Calculated properties

compound; space group; case; functional; least vertical distance from the electrons' band to the next, near its edge, in HSE06, up to 5 eV [eV]; limited density-of-states mass of the electrons in HSE06 [mₑ]
NbTe7Zr2; I4/mmm, No. 139; carriers: electrons; HSE06; 0.64; 0.39